GaIr₄La₂Si₃ in P4̄m2, no. 115, neutral iridium vacancy (site 2 of 3), 30-atom cell, from the pure elements
functional: BLYP
remark: doubtful: it includes the strain energy of another functional's geometry
defect formation energy: 1.89 eV

Na₆O₉S₂ in I4/mmm, no. 139, neutral oxygen vacancy (6-fold site), 34-atom cell
functional: HSE06
theoretical maximum bandgap in the neighbourhood of the Fermi energy: 2.546 eV
theoretical HOMO-LUMO energy gap ΔEHL: 2.049 eV